First-principles data

At the MACE-MPA-0 (machine-learned potential) level, Au3Hf2Rh [P4mm] shows a formation energy of -0.68 eV per atom.

At the HSE06 level, Ca2InO6Sb [C2/m] shows a formation energy of -2.21 eV per atom.